GFN1-xTB (tight binding) run on Ti7C2N5 [C2/m], pressurized to 4 GPa finished: volume = 9.2 Å³/atom
HSE06 hybrid DFT run on Zn2MoO5 [C2] finished: formation energy = -1.65 eV/atom
PET-OMat-S (machine-learned potential) run on TaBiPb2O6 [Pmm2] (remark: without LO-TO splitting) finished: highest zone-center phonon = 810 cm-1
PET-OMAD-S (machine-learned potential) run on AgTiSnS4 [Imma], +1% uniaxial strain along [001] finished: volume = 20.7 Å³/atom
r²SCAN+D3(BJ)-ATM run on AgLi2NaI4 [Ama2] finished: hole mass (harmonic mean over directions) = 0.844 m_e, energy relative to the I-42m order = -1.554 meV/atom
DFT (PBEsol) run on Cr4TiHf [Pmma], uniaxially strained by -4.5% along [100] finished: density of states within about 0.4 eV of the Fermi level = 0.711 states/eV per atom, energy relative to the unstrained cell = 17.32 meV/atom, uniaxial stress, positive in tension = -8.935 GPa
r2SCAN meta-GGA run on Ti4C2AsSe [P-6m2] finished: density of states within about 0.2 eV of the Fermi level = 0.412 states/eV per atom
PET-MAD-S 1.6 (machine-learned potential) run on Mg4CuPdGe2 [P-6m2], -1% uniaxial strain along [1-100] finished: volume = 17.7 Å³/atom
HISS run on RhCo2Pt2Al5 [P4/mmm] (remark: doubtful) finished: elastic constant C44 = 110.9 GPa, Poisson's ratio (Hill average) = 0.292, longitudinal speed of sound in a polycrystal = 5.479 km/s, transverse speed of sound in a polycrystal = 2.970 km/s, elastic Debye temperature = 417.9 K
r2SCAN meta-GGA run on BaPdF5 [Immm] finished: longest distance from Ba to its first shell of neighbours = 2.600 Å
DFT-LDA run on Sn2IrCd [Cmcm] finished: density of states within about 0.2 eV of the Fermi level = 0.366 states/eV per atom
HSE06+BSE run on KCN [Cc], pressurized to 0.5 GPa finished: median energy of the optical transitions = 9.559 eV
r2SCAN meta-GGA run on In2CuAgS4 [C2] finished: density = 4.816 g/cm³, mean distance to the nearest neighbour = 2.388 Å
r2SCAN meta-GGA run on MgSc2Fe [P4/mmm] finished: density of states within about 0.2 eV of the Fermi level = 0.328 states/eV per atom, Poisson's ratio (Hill average) = 0.242, longitudinal speed of sound in a polycrystal = 5.949 km/s, transverse speed of sound in a polycrystal = 3.470 km/s, elastic Debye temperature = 427.4 K
SOGGA run on Cd3STe2 [Imm2], -2% biaxial strain in the (001) plane finished: energy relative to the unstrained cell = 3.571 meV/atom, mean in-plane stress, positive in tension = -0.884 GPa
GAM run on Ta [Im-3m] finished: density of states within about 0.2 eV of the Fermi level = 1.321 states/eV per atom, mean Fermi velocity = 5.574 10⁵ m/s